When a Zn atom (bonded to 3 O; to 4 O without the defect; 3.05 Å from the defect) at an O vacancy holding one H (charge +1; as H on metal; the missing O was bonded to 2 In and 2 Zn; nearest metals In at 1.9 Å, In at 2.4 Å, Zn at 2.8 Å, Zn at 2.8 Å and Zn at 3.0 Å) in a-InGaZnO4 obtained at a quenching rate of 270 K ps⁻¹ is calculated with LAK on r2SCAN geometries (remark: such values missed their lab check; a learned potential made the glass), the QCC C_Q for Zn-67 is 55.6 MHz.